Relaxed structures from a DFT study of these cases:
- a Si vacancy with added 2 H near the interface of Si4O5N2 on Si(001)
- a Si vacancy near the interface of Si4O5N2 on Si(001)

They can include metastable forms and reference structures, such as a clean host or a free molecule. Learned potentials proposed many of the starting structures, and made any amorphous part.

A periodic cell (H8N22O54Si153, charge -1, net moment 1 μB), relaxed in HSE06:
237
Lattice="11.5491 0 0 0 11.5491 0 -0.5436 -0.5228 28.8671" pbc="T T T"
O 10.908 7.282 0.149
O 0.401 11.348 0.304
O 3.302 11.317 0.326
Si 10.31 11.415 0.516
Si 9.298 3.829 0.58
O 5.154 6.028 0.607
Si 4.941 11.245 0.633
Si 2.199 3.566 0.662
Si 4.574 7.535 0.671
Si 5.186 3.292 0.833
Si 9.472 7.446 0.997
Si 2.278 7.585 1.042
Si 1.849 11.351 1.128
Si 9.569 1.783 1.823
O 5.561 8.079 1.842
Si 5.471 5.238 2.049
Si 1.798 5.522 2.04
Si 9.561 9.577 1.967
Si 5.485 1.457 2.13
Si 1.846 1.83 2.233
Si 9.377 5.515 2.226
Si 5.537 9.666 2.297
Si 1.824 9.428 2.394
Si 7.586 1.723 3.256
Si 11.363 1.859 3.415
Si 7.392 5.607 3.42
Si 11.402 5.561 3.43
Si 7.624 9.653 3.39
Si 3.652 5.562 3.517
Si 11.343 9.456 3.525
Si 3.705 1.727 3.633
Si 3.697 9.571 3.752
Si 7.497 3.651 4.732
Si 7.505 7.612 4.707
Si 7.592 -0.062 4.816
Si 11.359 7.497 4.82
Si 11.372 11.451 4.791
Si 3.707 3.687 4.922
Si 11.381 3.706 4.861
Si 3.702 7.516 4.884
Si 3.656 11.456 5.063
Si 9.41 7.533 6.139
Si 5.676 -0.113 6.231
Si 9.482 -0.103 6.194
Si 1.75 3.69 6.237
Si 5.654 3.682 6.22
Si 9.414 3.706 6.157
Si 1.74 7.538 6.192
Si 5.65 7.56 6.187
Si 1.677 -0.109 6.261
Si 9.426 5.631 7.537
Si 1.719 9.478 7.537
Si 9.45 9.48 7.502
Si 1.732 1.792 7.615
Si 5.649 1.782 7.601
Si 9.455 1.802 7.561
Si 1.751 5.632 7.578
Si 5.655 5.633 7.554
Si 5.63 9.485 7.551
Si 3.698 1.769 8.914
Si 11.358 1.792 8.946
Si 3.706 5.644 8.916
Si 11.359 5.639 8.922
Si 3.662 9.502 8.869
Si 7.552 9.49 8.91
Si 11.36 9.493 8.896
Si 7.558 1.782 8.961
Si 7.543 5.638 8.951
Si 3.678 -0.153 10.269
Si 7.537 -0.157 10.31
Si -0.183 -0.146 10.292
Si -0.175 3.706 10.287
Si 3.706 3.689 10.26
Si 7.55 3.709 10.306
Si -0.167 7.596 10.266
Si 3.67 7.603 10.255
Si 7.547 7.584 10.288
Si 1.764 -0.141 11.636
Si 5.583 -0.147 11.648
Si 1.774 3.651 11.603
Si 5.614 3.705 11.641
Si 1.754 7.575 11.641
Si 9.482 7.615 11.637
Si 5.594 7.67 11.606
Si 9.46 -0.15 11.678
Si 9.47 3.689 11.66
Si 1.769 5.575 12.915
Si 5.565 5.719 12.865
Si 9.547 5.663 12.918
Si 1.746 1.759 13.035
Si 5.573 1.765 13.009
Si 9.434 1.766 13.043
Si 1.803 9.512 13.02
Si 5.646 9.539 13.096
Si 9.451 9.498 13.078
Si 7.543 5.816 14.064
Si -0.109 5.474 14.331
Si 3.678 5.65 14.28
Si -0.194 1.684 14.405
Si 3.674 1.809 14.409
Si 7.481 1.751 14.387
Si -0.129 9.435 14.37
Si 3.714 9.517 14.45
Si 7.567 9.626 14.529
Si 7.319 3.894 15.288
Si 0.216 7.444 15.562
Si 7.567 7.562 15.637
Si 3.613 3.784 15.718
Si 3.445 7.522 15.702
Si -0.191 -0.241 15.797
Si 3.718 -0.087 15.8
Si -0.283 3.552 15.809
Si 7.619 0 16.053
O 1.807 7.563 16.131
Si 9.066 3.883 16.736
Si 5.594 4.472 16.784
Si 9.671 7.119 16.781
Si 5.653 6.841 16.949
Si 1.731 0.151 17.031
H 1.697 1.647 17.029
Si 1.682 4.089 17.058
Si 5.563 -0.021 17.288
H 1.533 5.545 17.297
N 9.355 5.455 17.38
Si 9.678 -0.049 17.475
O 8.298 2.801 17.787
O 5.335 10.122 18.167
O 6.016 3.957 18.326
H 1.128 8.098 18.348
N 5.634 1.349 18.428
O 10.235 1.098 18.549
O 2.037 3.494 18.546
O 6.241 6.961 18.495
N 9.852 7.625 18.453
O 9.488 10.213 18.452
Si 6.885 2.611 18.592
Si 9.704 5.99 18.94
Si 1.825 -0.051 19.388
O 3.32 8.688 19.42
Si 9.399 8.928 19.43
O 11.101 5.368 19.468
Si 4.382 9.925 19.486
N 3.547 -0.107 19.603
Si 1.707 8.42 19.645
Si 4.536 1.303 19.799
Si 7.122 7.043 19.855
N 1.024 1.451 20.008
N 7.798 8.642 19.981
Si 10.847 1.307 20.054
O 7.389 2.302 20.093
Si 1.923 2.98 20.065
N 8.471 5.907 20.101
N 1.174 10.035 20.133
N 3.477 2.48 20.62
O 1.33 7.08 20.591
O 5.373 9.637 20.735
O 7.523 -0.337 20.782
Si 0.437 5.678 20.789
O 10.359 9.043 20.786
O 10.548 0.001 20.947
O 10.143 2.5 20.902
O 1.336 4.284 20.946
H 6.142 6.823 20.922
Si 6.974 9.709 21.021
Si 7.045 1.159 21.21
Si -0.135 10.221 21.223
N 5.372 1.124 21.342
Si 9.005 5.636 21.712
N 10.746 5.87 22.014
H 2.944 0.441 22.114
Si 3.891 1.558 22.09
O 8.624 4.147 22.216
Si 9.243 2.659 22.262
O 7.995 1.629 22.429
O 8.081 6.68 22.539
O 7.26 9.239 22.559
O 0.488 10.396 22.717
Si 7.202 7.798 23.296
O 5.618 7.404 23.366
O 10.147 2.425 23.573
O 3.957 2.017 23.652
H 1.257 4.744 23.721
Si 10.951 6.166 23.706
O 10.8 7.748 24.069
Si 0.991 10.899 24.196
H 7.064 4.386 24.329
N 0.844 5.458 24.303
O 3.22 8.078 24.344
O 2.497 -0.059 24.388
O 9.632 5.546 24.435
O 0.048 0.564 24.673
Si 4.7 7.5 24.695
Si 3.581 1.031 24.929
N 7.816 7.75 24.897
Si 10.465 1.667 24.96
N 0.876 9.48 25.139
N 7.105 4.955 25.161
Si 8.375 6.094 25.302
Si 10.903 8.75 25.347
O 4.902 0.246 25.43
O 4.603 6.02 25.381
O 9.782 9.905 25.449
O 9.194 0.909 25.614
Si 2.192 8.491 25.551
N 5.369 8.612 25.823
O 10.97 2.787 25.993
Si 1.339 5.539 25.958
Si 7.049 8.827 26.025
N 7.265 10.547 26.031
O 3.043 1.956 26.137
Si 5.738 5.141 26.171
O 1.802 7.065 26.211
Si 8.894 11.005 26.262
O 2.471 4.463 26.378
Si 5.92 -0.094 26.665
O 10.887 7.904 26.715
O 2.957 9.363 26.659
N 5.1 3.673 26.797
N 8.87 6.164 26.922
Si 3.404 3.294 27.017
N -0.003 5.249 27
Si 4.45 9.089 27.183
O 6.462 1.291 27.303
Si -0.405 3.615 27.361
O 6.305 6.025 27.417
Si 10.456 6.505 27.417
O 7.453 8.373 27.534
O 9.225 11.003 27.849
Si 6.07 2.747 27.938
Si 7.635 6.794 27.939
N 5.094 10.525 27.889
O 0.721 2.845 28.208
O 4.368 7.879 28.229
O 9.885 3.604 28.335
O 7.435 3.414 28.481
H 1.214 7.298 28.552
N 3.188 3.001 28.727
